Calculated properties

1. Y2FeC2 (C2/m): r2SCAN meta-GGA TDDFT absorption depth at 30.4 nm 17.3 nm, TDDFT absorption depth at 58.4 nm 20.3 nm, R(30.4 nm) from TDDFT 2.47 %, R(58.4 nm) from TDDFT 1.8 %
2. TiSb12O20 (I23): r2SCAN, averaged at 300 K, over all directions mean hole effective mass mh* 1.68 m_e
3. MgBeSn2P4 (I-4): r2SCAN+rVV10 average volume per atom 22 Å³ per atom
4. Pb3Mg3(TeO6)(PO4)2 (P321): r2SCANh computed band gap 4.7 eV; vs measured: band gap = 4.96 eV (trigonal)